{"formula": "a-In–Ga–Zn–O with cation ratio In:Ga:Zn = 1:1:4", "case": "H atom (neighbours Zn at 1.76 Å (which has 4 O), Zn at 1.88 Å (5 O); nearest O at 2.26 and 2.57 Å) at interstitial H (charge 0; as H on metal; nearest metals Zn at 1.8 Å, Zn at 1.9 Å, Zn at 2.9 Å, Zn at 2.9 Å and Ga at 3.2 Å)", "xc": "r2SCAN meta-GGA", "remark": "a learned potential made the glass; this form is never the stable one in HSE06", "net s spin on the atom (in its PAW sphere) [electrons]": 0.209}
{"formula": "amorphous In-Ga-Zn oxide (In:Ga:Zn = 1:3:6)", "case": "Ga atom (neighbours O at 1.81, 1.81 and 1.89 Å; nearest metal Zn at 2.68 Å; 1.83 Å from the defect) with the most spin in its sphere at an O vacancy (charge +1; the missing O was bonded to 2 Ga and 2 Zn; nearest metals Ga at 1.8 Å, Zn at 2.2 Å, Zn at 2.4 Å, Ga at 3.0 Å and Zn at 3.1 Å)", "xc": "LAK on r²SCAN geometries", "remark": "a learned potential made the glass; it may ionize in a larger cell; this form is never the stable one in HSE06", "net s spin on the atom (in its PAW sphere) [electrons]": 0.093, "net p spin on the atom (in its PAW sphere) [electrons]": 0.098, "net d spin on the atom (in its PAW sphere) [electrons]": 0.007}
{"formula": "a-In–Ga–Zn–O with cation ratio In:Ga:Zn = 2:3:1", "case": "In atom (neighbours O at 2.07, 2.09, 2.09, 2.16 and 2.32 Å; nearest metal Ga at 3.11 Å; 2.13 Å from the defect) at an O vacancy (charge +1; the missing O was bonded to 1 In and 2 Ga; nearest metals Ga at 1.7 Å, In at 2.1 Å, Ga at 2.6 Å, Ga at 2.6 Å and Ga at 3.4 Å)", "xc": "LAK on r²SCAN geometries", "remark": "a learned potential made the glass; this form is never the stable one in HSE06", "net s spin on the atom (in its PAW sphere) [electrons]": 0.009, "net p spin on the atom (in its PAW sphere) [electrons]": 0.014, "net d spin on the atom (in its PAW sphere) [electrons]": 0.009}
{"formula": "a-In–Ga–Zn–O with cation ratio In:Ga:Zn = 1:1:2", "case": "O atom (neighbours Zn at 1.99 Å (which has 4 O), Ga at 2.00 Å (4 O), Zn at 2.09 Å (4 O), In at 2.17 Å (4 O); 2.26 Å from the defect) at an O vacancy (charge +1; the missing O was bonded to 2 In and 1 Ga; nearest metals Ga at 1.8 Å, In at 2.2 Å, In at 2.2 Å, Ga at 3.3 Å and Ga at 3.5 Å)", "xc": "HSE06 on r²SCAN geometries", "remark": "a learned potential made the glass; it may ionize in a larger cell; this form is never the stable one in HSE06", "net s spin on the atom (in its PAW sphere) [electrons]": 0.011, "net p spin on the atom (in its PAW sphere) [electrons]": 0.046}
{"formula": "amorphous In-Ga-Zn oxide (In:Ga:Zn = 1:2:1)", "case": "Ga atom (neighbours O at 1.80, 1.88, 1.88 and 1.89 Å; nearest metal Ga at 2.90 Å; 2.35 Å from the defect) at an O vacancy holding two H (charge +1; as H2; the missing O was bonded to 2 In, 1 Ga and 1 Zn; nearest metals Zn at 2.3 Å, In at 2.3 Å, In at 2.5 Å, Ga at 2.5 Å and In at 3.3 Å)", "xc": "r2SCAN meta-GGA", "remark": "a learned potential made the glass; this form is never the stable one in HSE06", "net s spin on the atom (in its PAW sphere) [electrons]": 0.004, "net p spin on the atom (in its PAW sphere) [electrons]": 0.004, "net d spin on the atom (in its PAW sphere) [electrons]": 0.003}
{"formula": "amorphous form of InGaZnO4", "case": "O atom (neighbours Ga at 2.04 Å (which has 5 O), In at 2.12 Å (6 O), In at 2.13 Å (5 O), In at 2.49 Å (5 O); 2.61 Å from the defect) at an O vacancy (charge +1; the missing O was bonded to 3 In and 1 Zn; nearest metals In at 2.1 Å, In at 2.3 Å, In at 2.4 Å, Zn at 2.4 Å and Zn at 3.0 Å)", "xc": "HSE06 on r²SCAN geometries", "remark": "a learned potential made the glass; it may ionize in a larger cell; this form is never the stable one in HSE06", "net s spin on the atom (in its PAW sphere) [electrons]": 0.011, "net p spin on the atom (in its PAW sphere) [electrons]": 0.030}
{"formula": "amorphous In-Ga-Zn oxide (In:Ga:Zn = 1:4:1)", "case": "O atom (neighbours Ga at 1.83 Å (which has 4 O), Ga at 1.87 Å (5 O), In at 2.16 Å (5 O); 3.25 Å from the defect) at an O vacancy (charge +1; the missing O was bonded to 1 Ga and 2 Zn; nearest metals Zn at 1.6 Å, Ga at 2.0 Å, Zn at 2.2 Å, Ga at 3.2 Å and In at 3.6 Å)", "xc": "LAK on r²SCAN geometries", "remark": "a learned potential made the glass; this form is never the stable one in HSE06", "net s spin on the atom (in its PAW sphere) [electrons]": 0.003, "net p spin on the atom (in its PAW sphere) [electrons]": 0.046}
{"formula": "amorphous In-Ga oxide (In:Ga = 1:2)", "case": "In atom (neighbours O at 2.09, 2.11, 2.17 and 2.19 Å; H at 2.03 Å; nearest metal Ga at 2.90 Å; 1.8 Å from the defect) at an O vacancy holding one H (charge 0; as H on metal; the missing O was bonded to 2 In and 1 Ga; nearest metals In at 1.8 Å, Ga at 1.9 Å, In at 2.4 Å, Ga at 3.2 Å and Ga at 3.3 Å)", "xc": "LAK on r²SCAN geometries", "remark": "a learned potential made the glass; it may ionize in a larger cell; this form is never the stable one in HSE06", "net s spin on the atom (in its PAW sphere) [electrons]": 0.016, "net p spin on the atom (in its PAW sphere) [electrons]": 0.023, "net d spin on the atom (in its PAW sphere) [electrons]": 0.013}